Calculated properties

revTPSS gives HfTi3O8 [No. 12] an orientationally averaged effective hole mass (harmonic average) of 2.444 m0.